First-principles data

At the r²SCAN level, W2TiVO8 (Pmmm) (+3.6% shear strain between [010] and [001]) shows a density of states within about 0.4 eV of the Fermi level of 0.623 states/eV per atom and an energy relative to the unstrained cell of 6.565 meV/atom. At the r2SCAN+rVV10 level, ZrBa2GeO6 (Amm2) (remark: without LO-TO splitting) shows a highest zone-center phonon of 734 cm⁻¹.